Q: What does HSE06 give for the Al_Hf–La_Hf complex in monoclinic hafnium dioxide (charge -1, spin 1/2, about C1 symmetry, nucleus: O with 3 Hf at 2.05 to 2.12 Å, 4.76 Å from the atom with the most spin) (remark: this charge is never the stable one)?
A: The net p spin on the atom (in its PAW sphere) is 0.015 electrons.

Task: estimate the HSE06 result for Mg on B's site next to a vacancy of B in BN (space group F-43m) (charge -1, spin 1/2, about C1 symmetry, nucleus: N with 4 B at 1.56 to 1.58 Å, 2.43 Å from the atom with the most spin) (remark: the ground state is unsure).
Answer: net p spin on the atom (in its PAW sphere) 0.033 electrons

Task: estimate the HSE06 result for the C_Al–Ca_Al complex in α-aluminium oxide (space group #167) (charge -1, spin 1/2, about C1 symmetry, nucleus: O with 3 Al at 1.78 to 1.85 Å, 2.48 Å from the atom with the most spin).
Answer: net p spin on the atom (in its PAW sphere) 0.020 electrons

Task: estimate the HSE06 result for Sc on Hf's site next to Y on Hf's site in HfZrO4 (space group Pc) (polar orthorhombic phase, Hf and Zr in alternate (001) planes, charge -1, spin 1/2, about C1 symmetry, nucleus: O with 2 Hf at 2.05 to 2.13 Å and 1 Zr at 2.17 Å, 4.96 Å from the atom with the most spin) (remark: this charge is never the stable one).
Answer: net p spin on the atom (in its PAW sphere) 0.021 electrons

Task: estimate the HSE06 result for the Ge_Al–Zn_Al complex in wurtzite aluminium nitride (space group #186) (charge -1, spin 1/2, about C1 symmetry, nucleus: N with 3 Al at 1.87 to 1.89 Å and 1 Ge at 2.00 Å, 2.0 Å from the atom with the most spin) (remark: this charge is never the stable one).
Answer: net p spin on the atom (in its PAW sphere) 0.070 electrons

Task: estimate the HSE06 result for the point defect Pd_Ti in rutile titania (charge -2, spin 1, about D2h symmetry, nucleus: O with 2 Ti at 1.86 Å and 1 Pd at 2.16 Å, 2.16 Å from the atom with the most spin, mean of 4 alike).
Answer: net p spin on the atom (in its PAW sphere) 0.066 electrons

Task: estimate the HSE06 result for the point defect Ir_Sn in rutile stannic oxide (space group #136) (charge +2, spin 1/2, about D2h symmetry, nucleus: O with 1 Ir at 1.87 Å and 2 Sn at 2.24 Å, 1.87 Å from the atom with the most spin, mean of 2 alike).
Answer: net p spin on the atom (in its PAW sphere) -0.040 electrons

Q: What does HSE06 give for the Ca_Y–Zr_Y complex in cubic yttrium(III) oxide (space group #206) (charge +1, spin 1/2, on the Y site with 6 O at a mean 2.28 Å and the Y site with 6 O at a mean 2.28 Å, about C1 symmetry, nucleus: O with 3 Y at 2.24 to 2.29 Å and 1 Ca at 2.35 Å, 2.95 Å from the atom with the most spin)?
A: The net p spin on the atom (in its PAW sphere) is 0.022 electrons.

Q: What does HSE06 give for the Fe_Ga–Hf_Ga complex in β-gallia (space group #12) (charge +1, spin 5/2, on the Ga site with 6 O at a mean 2.00 Å and the Ga site with 6 O at a mean 2.00 Å, about C1 symmetry, nucleus: O with 1 Ga at 1.85 Å, 1 Fe at 2.01 Å and 1 Hf at 2.01 Å, 2.01 Å from the atom with the most spin)?
A: The net p spin on the atom (in its PAW sphere) is 0.079 electrons.

Q: What does HSE06 give for the Sn_Si–Li_i complex in alpha-quartz silicon dioxide (charge 0, spin 1/2, about C1 symmetry, nucleus: O with 2 Si at 1.61 Å, 3.24 Å from the atom with the most spin)?
A: The net p spin on the atom (in its PAW sphere) is 0.014 electrons.

Q: What does HSE06 give for the point defect Co_Zr in monoclinic zirconium oxide (space group #14) (charge -1, spin 2, about C1 symmetry, nucleus: O with 1 Co at 1.89 Å and 2 Zr at 2.06 to 2.16 Å, 1.89 Å from the atom with the most spin)?
A: The net p spin on the atom (in its PAW sphere) is 0.178 electrons.

Task: estimate the HSE06 result for La on Zr's site in ZrSiO4 (space group I41/amd) (charge 0, spin 1/2, about C1 symmetry, nucleus: O with 1 Si at 1.65 Å and 1 Zr at 2.11 Å, with the most spin) (remark: the defect's images may have set the spin's place).
Answer: net p spin on the atom (in its PAW sphere) 0.475 electrons

Q: What does HSE06 give for the Ag_Zn–Li_Zn complex in B4 zinc(II) oxide (charge 0, spin 1, about Cs symmetry, nucleus: O with 3 Zn at 2.01 to 2.02 Å and 1 Ag at 2.10 Å, 2.1 Å from the atom with the most spin)?
A: The net p spin on the atom (in its PAW sphere) is 0.345 electrons.

Task: estimate the HSE06 result for the point defect Tc_Si in beta-trisilicon tetranitride (charge +2, spin 1/2, about Cs symmetry, nucleus: N with 2 Si at 1.79 Å and 1 Tc at 1.85 Å, 1.85 Å from the atom with the most spin).
Answer: net p spin on the atom (in its PAW sphere) 0.133 electrons

Task: estimate the HSE06 result for N on O's site next to O on N's site in Si2N2O (space group Cmc21) (charge +1, spin 1/2, about C1 symmetry, nucleus: N with 3 Si at 1.69 to 1.74 Å, 2.78 Å from the atom with the most spin).
Answer: net p spin on the atom (in its PAW sphere) 0.022 electrons

Task: estimate the HSE06 result for the P_Si–Y_Hf complex in tetragonal HfSiO4 (hafnium orthosilicate) (space group #141) (charge -1, spin 1/2, about C1 symmetry, nucleus: O with 1 P at 1.61 Å and 2 Hf at 2.19 to 2.30 Å, 1.61 Å from the atom with the most spin) (remark: this charge is never the stable one).
Answer: net p spin on the atom (in its PAW sphere) 0.022 electrons

Q: What does HSE06 give for the N_O–V_Mg complex in cubic MgO (magnesia) (space group #225) (charge -1, spin 1, about C2v symmetry, nucleus: O with 6 Mg at 2.08 to 2.14 Å, 2.93 Å from the atom with the most spin, mean of 2 alike)?
A: The net p spin on the atom (in its PAW sphere) is 0.040 electrons.

Task: estimate the HSE06 result for the point defect Re_Ga in monoclinic InGaZnO4 (indium gallium zinc oxide) (space group #10) (Ga and Zn ordered in rows, charge +2, spin 1, about Cs symmetry, nucleus: O with 1 Re at 1.86 Å, 1 Ga at 1.99 Å and 1 Zn at 2.11 Å, 1.86 Å from the atom with the most spin, mean of 2 alike).
Answer: net p spin on the atom (in its PAW sphere) 0.060 electrons

Task: estimate the HSE06 result for the Al_Ge–F_O complex in alpha-quartz germanium oxide (charge +1, spin 1/2, about C1 symmetry, nucleus: O with 1 Al at 1.68 Å and 1 Ge at 1.73 Å, 2.77 Å from the atom with the most spin) (remark: HSE06, which gave the structure, may spread the hole too far).
Answer: net p spin on the atom (in its PAW sphere) 0.055 electrons

Q: What does HSE06 give for the Al_Ti–F_O complex in tetragonal strontium titanium oxide (charge +1, spin 1/2, on the O site with 4 Sr and 2 Ti at a mean 2.49 Å, about C1 symmetry, nucleus: O with 1 Al at 1.87 Å, 1 Ti at 2.18 Å and 3 Sr at 2.72 to 2.82 Å, with the most spin, mean of 2 alike) (remark: some of the distortion may be the host's own)?
A: The net p spin on the atom (in its PAW sphere) is 0.391 electrons.

Q: What does HSE06 give for the Cd_Ga–Mg_Ga complex in wurtzite gallium(III) nitride (charge -1, spin 1/2, about Cs symmetry, nucleus: N with 3 Ga at 1.91 to 1.92 Å and 1 Mg at 2.05 Å, 3.11 Å from the atom with the most spin)?
A: The net p spin on the atom (in its PAW sphere) is 0.037 electrons.